Q: What does r2SCAN meta-GGA give for the Lu-Ti-Ga compound LuTi2Ga4 in I4/mmm ([001] axis strained uniaxially by +2.4%)?
A: The wavenumber of the lowest-lying optical phonon at the Brillouin zone centre (negative if imaginary) is 69.01 cm^-1.

Task: estimate the r2SCAN meta-GGA result for Mn2Ru4Al3In3 in I4/mmm (on the lattice of Mn2Fe4Al3In3).
Answer: wavenumber of the lowest-lying optical phonon at the Brillouin zone centre (negative if imaginary) 76.17 cm^-1